Calculated properties

GAM predicts that Zr$_2$PdPt$_3$Si$_4$ [C222] has an electronic density of states near the Fermi level (within about 0.4 eV) of 0.519 states/eV per atom.
DFT (r2SCAN) gives Ni$_{\mathrm{Cr}}$ (site 2 of 2) in ordered CrW$_{0.5}$Mo$_{0.5}$C$_2$ [Pmm2] (substitution level 1/8) an electronic density of states near the Fermi level (within about 0.4 eV) of 0.335 states/eV per atom.
DFT-PBEsol predicts that La$_4$Ce$_2$CoSn$_2$ [Amm2] has an electronic density of states near the Fermi level (within about 0.4 eV) of 2.696 states/eV per atom, a spin polarization near the Fermi level of 39.66 % and a maximum spin magnetic moment on a single atom of 0.754 Bohr magnetons.
DFT (r2SCAN) gives a neutral N interstitial in BaAg3Sb2 [P-1] (24-atom cell) an electronic density of states near the Fermi level (within about 0.4 eV) of 0.214 states/eV per atom.
DFT (r2SCAN) gives Ti$_{\mathrm{V}}^{0}$ in Ti$_2$V$_3$Fe [R$\bar{3}$m] (cell size N$_{atoms}$ = 24) an electronic density of states near the Fermi level (within about 0.4 eV) of 1.071 states/eV per atom.
hybrid DFT (HSE06) predicts that Li substituting for Zn (site 5 of 7) in MgHfZn11 [P-1] (1 in 22) has an electronic density of states near the Fermi level (within about 0.4 eV) of 0.213 states/eV per atom.
v2-sregTM gives VSn$_2$TaTe$_2$Se$_6$ [Pm] an electronic density of states near the Fermi level (within about 0.4 eV) of 0.455 states/eV per atom, a spin polarization near the Fermi level of 31.05 % and a maximum spin magnetic moment on a single atom of 1.433 Bohr magnetons.
LAK predicts that A15 Nb$_3$Ga has an electronic density of states near the Fermi level (within about 0.4 eV) of 1.138 states/eV per atom.
r2SCAN+SOC gives Y3Au2Al [P4/mmm] an electronic density of states near the Fermi level (within about 0.4 eV) of 0.513 states/eV per atom.
optPBE-vdW gives La$_2$Pt$_4$NiGa$_3$ [P$\bar{4}$m2] an electronic density of states near the Fermi level (within about 0.4 eV) of 0.650 states/eV per atom.
DFT (LDA) gives Sb$_{\mathrm{V}}$ in CV$_2$ [P$\bar{3}$m1] (substitution level 1/18) an electronic density of states near the Fermi level (within about 0.4 eV) of 0.577 states/eV per atom.
DFT (r2SCAN) predicts that Co$_{\mathrm{Mn}}$ in MnGaGe [P4/nmm] (substitution level 1/8) has an electronic density of states near the Fermi level (within about 0.4 eV) of 0.435 states/eV per atom, a spin polarization near the Fermi level of -24.70 %, a total magnetic moment per cell of 23.82 Bohr magnetons and a maximum spin magnetic moment on a single atom of 3.430 Bohr magnetons.
hybrid DFT (HSE06) predicts that V$_{\mathrm{Mn}}^{0}$ in MnO$_2$ [Pnnm] (cell size N$_{atoms}$ = 24) has an electronic density of states near the Fermi level (within about 0.4 eV) of 0.055 states/eV per atom, a spin polarization near the Fermi level of -48.36 %, a total magnetic moment per cell of 3 Bohr magnetons and a maximum spin magnetic moment on a single atom of 2.631 Bohr magnetons.
DFT (r2SCAN) gives Vac$_{\mathrm{In}}^{0}$ in V$_3$InC$_2$ [P6$_3$/mmc] (cell size N$_{atoms}$ = 48) an electronic density of states near the Fermi level (within about 0.4 eV) of 0.614 states/eV per atom.
MS-B86bl gives Mg3AuAg2 [P-3m1] an electronic density of states near the Fermi level (within about 0.4 eV) of 0.262 states/eV per atom.
r2SCAN+SOC predicts that As$_{\mathrm{Sn}}$ (site 2 of 3) in Ca$_2$RhIr$_3$Sn$_4$ [C222] (substitution level 1/12) has an electronic density of states near the Fermi level (within about 0.4 eV) of 0.469 states/eV per atom.